DFT results

interstitial H in amorphous In-Ga oxide (In:Ga = 1:2), 180-atom sample no. 3, Fermi level at the conduction band minimum, against ½H2 by DD-PBE0 (remark: a learned potential made the glass; the activation energy is too high, to judge by measurements) → formation plus migration energy for long-range diffusion, from the lowest-energy site, charge state +1 0.85 eV